Calculated properties

Pd6TeSe5 in No. 155 by PET-OMat-S (machine-learned potential) => volume 19.3 Å³ per atom
ZrSiO4 in No. 26 by DFT-PBEsol => static dielectric constant 7.6; vs experiment: ZrSiO4 (tetragonal, I41/amd): static permittivity 12
monoclinic Ag2Te (010) surface, film thickness 8.8 Å by revPBE => work function 4.49 eV
Bi2O2Se (101) surface in No. 139, film thickness 7.4 Å by PBE+D3(BJ) (remark: doubtful: it includes the strain energy of another functional's geometry) => surface energy 0.70 J/m²
C16 Zr2Ni (101) surface in No. 140, film thickness 8.2 Å by DFT-PBE => mean distance to the nearest neighbour 2.618 Å, distance between the film's outermost nuclei 6.640 Å, shortest distance between two atoms 2.546 Å
Nb4CN2 in No. 119, phosphorus incorporated on the nitrogen sublattice (P_N) (site 2 of 2), 1 out of 10 by DFT-r2SCAN => density of states within about 0.4 eV of the Fermi level 0.451 states/eV per atom
Zr2Pt2SiGe3 in No. 25 by DFT (LDA) (remark: doubtful: the cell and its end members may not have kept one structure) => energy of mixing from ZrPtSi2 and ZrPtGe2 in the Pmma structure -0.528 meV/atom
Sc2AlN3 (10-10) surface in No. 164, film thickness 5.4 Å by DFT-PBE => theoretical smallest direct gap 1.886 eV
3R-InSe, 2D sheet, 1 layer thick by PBE+D3(BJ) => ionization energy 6.00 eV
KCO2 (010) surface in No. 55, film thickness 16.6 Å by DFT-PBEsol (remark: doubtful: it includes the strain energy of another functional's geometry) => surface energy 1.49 J/m²
CoAgAl2 (110) surface in No. 123, film thickness 8.1 Å by DFT-PBE => work function 4.70 eV
Be12Pt in No. 139, neutral beryllium vacancy (V_Be) (site 2 of 3), Pt-rich environment, 52 atoms per supercell by DFT-r2SCAN => formation energy 0.13 eV